Calculated properties

## Ag<sub>3</sub>Au<sub>2</sub>(010) (Immm, No. 71), film 8.2 angstroms in thickness
r2SCAN results
surface formation energy: 1.0 J m-2

## Al2PAs (I-42d), (110) surface, 7.9 Å film
HSE06 results
surface formation energy: 0.9 J m-2

## ZnSc<sub>2</sub>N(001) (Cmcm, No. 63), film 6.6 angstroms in thickness
r2SCAN+D3(BJ) results
surface formation energy: 1.8 J m-2

## Al<sub>5</sub>Ni<sub>2</sub>Nb(100) (I4/mmm, No. 139), film 7.9 angstroms in thickness
MACE-MPA-0 (machine-learned potential) results
surface formation energy: 1.7 J m-2

## Al<sub>2</sub>NiTi(110) (P4/mmm, No. 123), film 10.0 angstroms in thickness
MS1 results
remark: doubtful: it includes the strain energy of another functional's geometry
surface formation energy: 1.9 J m-2

## Ru<sub>3</sub>WTi<sub>4</sub>(110) (P4/mmm, No. 123), film 10.8 angstroms in thickness
PBEsol results
surface formation energy: 2.9 J m-2

## BiIn<sub>2</sub>O<sub>5</sub>(100) (C2/c, No. 15), film 10.3 angstroms in thickness
PBEsol+D3(BJ) results
remark: doubtful: it includes the strain energy of another functional's geometry
surface formation energy: 1.5 J m-2

## Te (P212121), (010) surface, 4.2 Å film
PBEsol results
surface formation energy: 0.1 J m-2

## GaZn<sub>2</sub>PN<sub>4</sub>(100) (I-4, No. 82), film 4.5 angstroms in thickness
HSE06 results
remark: doubtful: it includes the strain energy of another functional's geometry
surface formation energy: 2.4 J m-2

## ordered CdS<sub>0.4</sub>Te<sub>0.6</sub>(100) (Imm2, No. 44), film 4.4 angstroms in thickness
PET-OMat-S+D3(BJ) (machine-learned potential) results
surface formation energy: 0.3 J m-2

## La5YAg4 (P4/mmm), (110) surface, 10.6 Å film
PBEsol results
surface formation energy: 0.9 J m-2

## ordered W<sub>0.75</sub>Mo<sub>0.25</sub>C(11-20) (P-6m2, No. 187), film 4.3 angstroms in thickness
HSE06 results
remark: doubtful: it includes the strain energy of another functional's geometry
surface formation energy: 4.2 J m-2

## Ga<sub>2</sub>Co<sub>3</sub>Mn(010) (Cmmm, No. 65), film 17.8 angstroms in thickness
HSE06 results
remark: doubtful: it includes the strain energy of another functional's geometry
surface formation energy: 0.9 J m-2

## Zn<sub>2</sub>AgAu<sub>2</sub>Sr(11-20) (P-3m1, No. 164), film 4.5 angstroms in thickness
PBEsol results
surface formation energy: 0.9 J m-2

## CaBa<sub>2</sub>F<sub>6</sub>(010) (Immm, No. 71), film 8.9 angstroms in thickness
r2SCAN results
surface formation energy: 1.4 J m-2

## Zn<sub>2</sub>Hg<sub>2</sub>S<sub>3</sub>Se(010) (Cm, No. 8), film 6.0 angstroms in thickness
r2SCAN results
surface formation energy: 0.3 J m-2

## YAgSnTe3 (P21/m), (100) surface, 8.5 Å film
PBEsol results
surface formation energy: 0.4 J m-2

## InRh<sub>2</sub>Np<sub>2</sub>(100) (P4/mbm, No. 127), film 3.7 angstroms in thickness
PBEsol results
surface formation energy: 1.6 J m-2

## Ni<sub>2</sub>PtMo(100) (I-4m2, No. 119), film 5.4 angstroms in thickness
PBEsol results
surface formation energy: 2.9 J m-2

## RhPtCu2 (R3m), (11-20) surface, 4.0 Å film
PET-OMAD-S (machine-learned potential) results
surface formation energy: 2.2 J m-2

## PtCo<sub>2</sub>(110) (I4/mmm, No. 139), film 3.7 angstroms in thickness
r2SCAN results
surface formation energy: 2.1 J m-2

## Pt<sub>2</sub>HfMgSr(100) (I-4m2, No. 119), film 8.7 angstroms in thickness
r2SCAN results
surface formation energy: 1.2 J m-2

## Bi<sub>2</sub>HgSn<sub>2</sub>(001) (P-1, No. 2), film 5.7 angstroms in thickness
MACE-MPA-0 (machine-learned potential) results
surface formation energy: 0.4 J m-2

## In3AlAs2Sb2 (P3m1), (11-20) surface, 8.8 Å film
PET-MAD-S 1.6 (machine-learned potential) results
surface formation energy: 0.4 J m-2